Calculated properties

1. a free-standing (001) film of 8 cation layers cut from monoclinic (P21/c) ZrO2, with 2 H2O taken up on each face per 27 Å² cell: r²SCAN+rVV10 (remark: the same calculation in HSE06 missed its lab check; sensitive to the arrangement of H; the k-mesh can miss a band edge) bulk-referenced ionization potential (average of the two surfaces) 6.39 eV
2. unsupported 2-cation-layer Hf0.5Zr0.5O2 (001) slab cleaved from the tetragonal P42/nmc phase, indexed on a 3.6 × 3.6 × 5.2 Å cell, Hf and Zr in alternate planes, in-plane lattice relaxed, with areas as cut, bare, held to its symmetry: one-shot HSE06 on r²SCAN+rVV10 orbitals and geometries (remark: not checked against measurements; keeps its phase only while its symmetry is held; the k-mesh can miss a band edge) ionisation potential averaged over the two faces 9.44 eV, electron affinity referenced to the mean vacuum level of the two surfaces 2.85 eV, computed bandgap energy (counting any surface states) 6.6 eV
3. free-standing (011) slab of polar orthorhombic (Pca21) HfO2 with 8 cation layers, Ps along c, 1 × (OH⁻ on the + face, H⁺ on the − face) adsorbed per cell of area 37 Å²: r²SCAN+rVV10 (remark: not checked against measurements; sensitive to the arrangement of H; the k-mesh can miss a band edge) ionization potential E_vac − E_VBM at the positively polarized surface 6.96 eV, ionisation energy I of the surface with negative bound charge 5.64 eV, depth of the conduction band minimum below the vacuum level of the positive polar face 2.89 eV, EA (negative polar face) 1.57 eV, computed bandgap energy (counting any surface states) 4.1 eV